Simulation summary

the GaSe-type Ga2SeTe bilayer (upper layer Te-Ga-Ga-Se, lower layer Se-Ga-Ga-Te, from the bottom) sliding from AbbA BccB to AbbA CaaC stacking (registry given bottom first, anions in caps) was studied in r²SCAN+rVV10 (remark: not checked against measurements), where its lattice parameter fixed to that of the isolated monolayer equals 3.914 Å, its magnitude of the electrostatic potential step across a lone GaSe-type Ga2SeTe layer on this lattice equals 0.357 V, its change in the electrostatic potential step (top vacuum minus bottom vacuum) equals 56.5 mV, its switchable out-of-plane polarization P_2D (half the absolute change in dipole per area) equals 0.250 pC/m, its binding energy between the layers equals 15.13 meV/Å² and its barrier height along the sliding path equals 15.25 meV per unit cell.
Within r2SCAN meta-GGA, a single layer of Al2O3 adopting an α-In2Se3-type lattice (initialized polar with the tetrahedrally coordinated metal underneath the octahedrally coordinated one, then relaxed) (remark: not checked against measurements; another form is lower than the polar one) is found to have a lattice parameter of 2.920 Å, a geometric thickness (between the outermost planes of atomic centers) of 4.23 Å, a signed height of the middle anion over the average metal z of 0.203 Å, a vertical electric polarisation P_2D (upwards taken as positive) of -36.73 pC/m and a ΔV (vacuum above minus vacuum below) of -4.148 V.